{"formula": "BaMg5", "sg": "P6/mmm", "xc": "r²SCAN", "worst-axis ρ0λ [×10⁻¹⁶ Ω m²]": 19.5}
{"formula": "Nb₂RhIrGe₂", "sg": "Pm, no. 6", "xc": "r²SCAN", "46 component of the elastic stiffness tensor in Voigt notation [GPa]": 18.1}